## In2V2O7 (space group Cm)
HSEsol results
calculated bandgap energy: 2.1 eV

## Al7InO48Si16 (space group P1, no. 1)
HSE results
calculated bandgap energy: 5.4 eV

## Ga2GeS (space group I-42d, no. 122)
HSE results
calculated bandgap energy: 1.5 eV

## Mg2InTaO6 (magnesium indium tantalum oxide) (space group R3, no. 146)
DD-r2SCANH with spin-orbit coupling results
calculated bandgap energy: 6.6 eV

## Li12Ag6In (space group R-3)
r²SCAN results
calculated bandgap energy: 0.0 eV

## Bi24V2O41 (bismuth vanadium oxide) (space group P222, no. 16)
HSE results
calculated bandgap energy: 2.9 eV

## AlAsMg2N4 (space group Pmn2_1, no. 31)
HSE results
calculated bandgap energy: 4.0 eV

## Ga24O48Si5Sn (space group P2/m, no. 10)
r2SCANh results
calculated bandgap energy: 4.3 eV

## Rb2BaNb2O7 (rubidium barium niobium oxide) (space group I4/mmm, no. 139)
HSE results
calculated bandgap energy: 2.9 eV

## ZrSnO4 (zirconium tin oxide) (space group P2/c, no. 13)
HSE results
calculated bandgap energy: 5.3 eV

## SrPb3S4 (strontium lead sulfide) (space group Cmmm, no. 65)
HSE06+D3 results
calculated bandgap energy: 1.1 eV

## CuVO3 (copper vanadium oxide) (space group C2/c, no. 15)
DD-RSH-CAM with spin-orbit coupling results
calculated bandgap energy: 2.2 eV